Q: What does PBEsol on rescaled r2SCAN geometries give for decohesion at a (111) layer of tungsten atoms substituting for copper in Cu in Fm-3m, no. 225 (4.52 W atoms/nm² (1 per 4 primitive surface cells), charge-neutral supercell, cleaved between atomic layers 2.06 Å apart) (remark: not checked against measurements; may be of another magnetic state)?
A: The relaxed W_sep (total for the two surfaces) is 3.59 J/m^2.